Simulation summary

crystal & space group & case & theory & remark & isotropic component of the ¹⁷⁷Hf hyperfine tensor [MHz] & ¹⁷⁷Hf anisotropic hyperfine parameter b (A∥ = a + 2b) [MHz] \\
\hline
monoclinic HfO2 & P21/c, #14 & substitutional carbon on the oxygen site (C_O), charge +3, spin 1/2, on the O site with 3 Hf at a mean 2.08 Å, about C1 symmetry, nucleus: Hf with 6 O at 2.06 to 2.19 Å and 1 C at 2.31 Å, 2.31 Å from the atom with the most spin & r²SCAN on HSE06 geometries & the isotropic part lacks core polarization & 16.6 & 10.6 \\